First-principles data

compound	symmetry	functional	remark	result
Co₄Cu	I4/m	DFT-r2SCAN	doubtful: it includes the strain energy of another functional's geometry	formation energy 0.07 eV/atom
La₂NSF	C2/m	DFT-PBEsol	-	calculated band gap 1.98 eV